A-type La2O3, pair made of H in an interstitial position and a Si-on-La substitution, charge +1, spin 1/2, about C1 symmetry, nucleus: O with 4 La at 2.32 to 2.43 Å, 4.6 Å from the atom with the most spin; DD-PBE0 on HSE06 geometries (remark: this charge is never the stable one; probably depends on the cell's size); Fermi contact hyperfine coupling a_iso of ¹⁷O -2.40 MHz; ¹⁷O anisotropic HFCC A_aniso (A∥ = A_iso + 2A_aniso) -4.24 MHz; CQ(¹⁷O) 0.98 MHz; net unpaired spin inside the atomic Voronoi polyhedron 0.080 electrons